Th2Zn17-type Sm2Zn17 by r²SCAN => interband imaginary permittivity ε″ at 3 eV 23, interband imaginary permittivity ε″ at 5 eV 5.5
Al1 Ir5 Sc6 in Immm, no. 71 by r²SCAN => ωp 1.83 eV, root-mean-square Fermi velocity 4.18 ×10⁵ m/s, ρ0 × λ 71.2 ×10⁻¹⁶ Ω m², minimum plasma energy ħω_p 1.21 eV, largest intraband plasma frequency 2.58 eV, resistivity × MFP along the best axis 45.0 ×10⁻¹⁶ Ω m²
Fe1 Y1 Zr2 in Immm, no. 71 by r²SCAN => cell volume per atom 21.8 Å³/atom
Co1 Fe1 Ir1 V1 in Pmmm, no. 47 by r²SCAN => V-3d N(EF) per eV per V atom 0.65, Fe-3d N(EF) per eV per Fe atom 0.51, Co-3d N(EF) per eV per Co atom 1.11, Ir-5d N(EF) per eV per Ir atom 0.47
O8 Sn1 Sr6 in Fm-3m, no. 225 by r²SCAN => cell volume per atom 17.4 Å³/atom
Ag2 F2 I1 Tl1 in P2_1/m, no. 11 by r²SCAN => computed bandgap energy 1.10 eV
Br6 In1 K2 Ti1 in P-1, no. 2 by r²SCAN+U+rVV10 => effective mass of electrons 9.60 m₀
Au3 Ba4 Ge5 in P-6m2, no. 187 by r²SCAN => germanium 4p occupation number per atom 3.4, EF-referenced center of mass of the occupied Ge 4p partial DOS -2.22 eV